The neutral Mg_Zn defect in ordered Mg0.5Zn0.5S in I-42d, No. 122 (32-atom cell, from the pure elements) was studied in r²SCAN, where its E_form equals -1.31 eV.

tetragonal yttrium dicarbide was studied in HSE12s, where its mean density of states in a window of roughly ±0.4 eV centred on E_F equals 0.223 states/eV per atom.